Crystal, Space group, System, Theory, Remark, Isotropic hyperfine coupling constant of ¹⁷⁷Hf [MHz], ¹⁷⁷Hf dipolar HFC A_dip (A∥ = A_iso + 2A_dip) [MHz]
monoclinic HfO₂, "P2₁/c, monoclinic", "niobium at the hafnium position paired with carbon at the oxygen position (Nb_Hf–C_O), charge 0, spin 1/2, on the O site with 4 Hf at a mean 2.20 Å, about C1 symmetry, nucleus: Hf with 6 O at 2.03 to 2.28 Å and 1 C at 2.26 Å, 2.26 Å from the atom with the most spin", r2SCAN on HSE06 geometries, hardly checked against measurements for such a metal; this charge is never the stable one; the isotropic part lacks core polarization, 25.0, 4.33